Computed values

| Compound | Space group | Case | Theory | Remark | Result | experimental value |
|---|---|---|---|---|---|---|
| Ti2RuSi2 | Immm, No. 71 | under biaxial strain of +1.6% in the (001) plane | DFT (LDA) | - | average volume per atom 14.5 Å3/atom | - |
| Cu2CdSnSe2Te2 | Fmm2, No. 42 | - | DFT (LDA) | - | average volume per atom 26.5 Å3/atom | - |
| ordered HgSe0.5Te0.5 | Pmm2, No. 25 | - | DFT-PBEsol | - | average volume per atom 31.6 Å3/atom | - |
| Y2Ir2Cu | Immm | - | PET-OMat-S (machine-learned potential) | - | modulus of rigidity (Hill average) 36.83 GPa; Hill Young's modulus EH 100.3 GPa; Poisson's ratio (Hill) 0.362; vL (polycrystal) 4.026 km s⁻¹; polycrystalline shear wave velocity 1.871 km s⁻¹; Debye temperature from elastic constants 232.1 K | - |
| Pt5Au | P4/mmm, No. 123 | external pressure of 5 GPa | TPSS | - | average volume per atom 15.4 Å3/atom | - |
| Nb3AsN | Pm-3m, No. 221 | - | DFT-PBEsol | - | enthalpy of formation -0.59 eV atom⁻¹ | - |
| Sc2CuAl3 | R-3m, No. 166 | - | BEEF-vdW | - | enthalpy of formation -0.48 eV atom⁻¹ | - |
| In4GaP3Sb2 | Imm2, No. 44 | - | AM05 | doubtful: it includes the strain energy of another functional's geometry | enthalpy of formation -0.14 eV atom⁻¹ | - |
| Nb2MoAu | Fm-3m | - | DFT-PBEsol | - | average volume per atom 16.9 Å3/atom | - |
| Ag8Al | I4/mmm, No. 139 | - | r2SCAN-L | - | DOS within ~0.2 eV of EF 0.277 states/eV per atom | - |
| Na2CuSbS4 | I-42m, No. 121 | - | PET-OMat-S (machine-learned potential) | - | enthalpy of formation -0.53 eV atom⁻¹ | - |
| BeZnS2 | P-4m2 | at 3 GPa | DFT-PBEsol | without LO-TO splitting | highest optical phonon frequency at Γ 589 1/cm | - |
| Nb2SO3 | Pm, No. 6 | - | DFT-r2SCAN | doubtful: it includes the strain energy of another functional's geometry | energy relative to the composition-weighted average of NbO2 and NbS2 in their R3m forms 10.86 meV/atom | - |
| BaSrPt2Ga2 | P-3m1, No. 164 | - | DFT (LDA) | doubtful: it relaxed to a cell whose proportions differ from the given one's by over 8% | average volume per atom 23.6 Å3/atom | - |
| tetragonal PtS | - | external pressure of 6 GPa | DFT-HSE06 | - | calculated energy band gap 1.63 eV | PtS (tetragonal, B17, P42/mmc): band gap 0.64 eV (polycrystal, thermal gap, p-type) |
| ZnC4H4Se4 | C2, No. 5 | - | DFT-r2SCAN | - | average volume per atom 18.8 Å3/atom | - |